[r2SCAN+rVV10] bare Cu(111), reaction MoCp2H2 → C10H11Mo* + H* (by C-H scission; MoCp2H2 = bis(cyclopentadienyl)dihydridomolybdenum), 0.88 nm² cell: q_Bader of the reacting Cu atom at the transition state = 0.18 e, q_Bader of the reacting C atom at the transition state = -0.32 e, q_Bader of the reacting H atom at the transition state = -0.06 e